First-principles data

Calculations on ordered Al0.5Ga0.5P0.5As0.5 [Pmc2_1, no. 26] with GFN1-xTB (tight binding) yield a cell volume per atom of 22.2 A^3/atom.

Calculations on a (1 1 0)-oriented Al2RhRu surface [P4/mmm, no. 123] (8.4 Å thick film) with LDA yield a density of electronic states g(E) within roughly 0.2 eV on either side of the Fermi level of 0.652 states/eV per atom.

Calculations on a (1 0 0)-oriented AlGa2Sb3 surface [I-4m2, no. 119] (4.4 Å thick film) with HSE06@PBE yield a theoretical bandgap energy of 1.59 eV.

Calculations on a thin (111)-oriented layer of NiFe3 (with a thickness of about 8 Å) with GGA-PBEsol yield a net magnetization of 2.01 μB/atom.